Crystal & Space group & Theory & Lowest optical phonon at the zone centre (negative if imaginary) [cm⁻¹] \\
\hline
H8Ni3P2O12 & P21/c & GGA-PBEsol & 90.96 \\
Ti-Mo-Pt compound Ti$_2$MoPt & P4/mmm, no. 123 & EAM (force field) & 119.0 \\
Hf-Zn-Al compound Hf$_2$ZnAl & Pmmm, no. 47 & HSE12 & 87.73 \\
TiSnPt$_{10}$P$_2$ (titanium tin platinum phosphide) & I4/mmm, no. 139 & PET-MAD-S 1.6 (machine-learned potential) & 58.41 \\